Computed values

Q: What does r2SCAN+rVV10 give for H2 adsorbed on amorphous SiO2 (4.1 OH per nm²) with Ru(tmm)(CO)3 chemisorbed as O-Ru(CO)3(tmm·H)* via H transfer from O-H* to the tmm ligand (1.45 nm² periodic slab model) (remark: not checked against measurements; one patch of a glass that a learned potential made; the slab has a lower form)?
A: The ΔE_ads for the molecularly adsorbed state (negative = stable) is -0.09 eV.